DFT results

## Rh3Pt [I4/mmm], (100) surface, 9.5 Å film
r²SCAN results
mean nearest-neighbour (NN) spacing: 2.658 Å
slab thickness between the outermost nuclei: 7.595 Å
min. internuclear distance: 2.632 Å

## SrCa8Sb6 [R-3], Se substituting for Sb, 1 in 12
HSE results
calculated widest DOS gap near the Fermi level EF: 1.170 eV
calculated gap between the highest occupied and lowest unoccupied levels: 0.000 eV

## Ca2MgO3 [Immm], (001) surface, 9.8 Å film
r²SCAN results
IP: 3.45 eV

## ordered SnSi1.5Ge1.5C [I-4m2]
HSE results
remark: doubtful: the average over energy may be far from the value at the Fermi level itself, and can even change the other way
density of electronic states g(E) within roughly 0.4 eV on either side of the Fermi level: 0.048 states/eV per atom

## SnGe2Si4 [P1], Sb-on-Sn substitution (next to 1 Ge, 1 Si and 2 Sn), 1/4 substitution
MACE-MPA-0 (machine-learned potential) results
ΔE_sub: -0.03 eV

## WRhPtNi [I-4m2], Cu-on-Pt substitution, 1/8 substitution
OFR2 results
density of electronic states g(E) within roughly 0.4 eV on either side of the Fermi level: 0.715 states/eV per atom

## Hf2S3Se, neutral Hf vacancy (next to 3 S and 3 Se) in a sheet, 36-atom cell
HSEsol results
remark: doubtful
EA: 6.69 eV

## kermesite (antimony oxysulfide), nanosheet, 1-layer
BLYP+D3 results
effective mass of electrons: 0.81 m_e